DFT results

scandium trialuminide [Pm-3m], randomly distributed substitutional Ru on Al sites, 2.9 defects per 100 lattice sites, i.e. 4% of the Al sublattice; DFT-PBEsol; minimum Ru–Ru nearest-neighbor distance 3.00 Å; shortest Ru–Sc distance 2.82 Å; shortest Ru–Al distance 2.68 Å; minimum Sc–Sc nearest-neighbor distance 4.00 Å; shortest Sc–Al distance 2.77 Å; minimum Al–Al nearest-neighbor distance 2.68 Å
Al [Fm-3m], randomly placed Ru atoms on Al sites, 2.9 per 100 lattice sites; DFT-PBEsol; minimum Ru–Ru nearest-neighbor distance 3.10 Å; shortest Ru–Al distance 2.61 Å; minimum Al–Al nearest-neighbor distance 2.62 Å